Calculated properties

Q: What does r2SCAN+rVV10 give for monoclinic Ge3AsP2 (C2/m)?
A: The average net Bader charge per Ge atom is 0.44 e, the average net Bader charge per As atom is -0.32 e and the average net Bader charge per P atom is -0.50 e.

Q: What does HSE give for monoclinic Na2MgNpSe4 (P2/m)?
A: The calculated smallest direct gap is 2.08 eV.